First-principles data

Compound & Space group & System & Theory & Remark & Result \\
\hline
LuSe₂ & P4/nmm & - & MS0 & - & density of states within about 0.4 eV of the Fermi level 0.136 states/eV per atom \\
K2Ga2O2TeS & Pmm2 & 3 + 3 superlattice & SevenNet-0 (machine-learned potential) & - & volume 23.6 Å³/atom \\
Pt₄NiCu₃ & P4/mmm & - & mBEEF & doubtful: it includes the strain energy of another functional's geometry & formation energy -0.16 eV/atom \\
V₄AlInC₂ & P6̄m2 & 1:1 superlattice & DFT (LDA) & - & density of states within about 0.4 eV of the Fermi level 0.625 states/eV per atom \\